First-principles data

When a freestanding 0.42-nm-thick (100)-oriented thin film of orthorhombic Cu3Al (Pmmn, orthorhombic) (2 atomic layers, a and b labelled so that a is the shorter) is calculated with RPBE on rescaled r2SCAN geometries (remark: not checked against measurements), the excess energy over the bulk crystal (0 K) is 0.400 eV/atom and the excess energy per nominal surface area (0 K) is 1.07 J/m².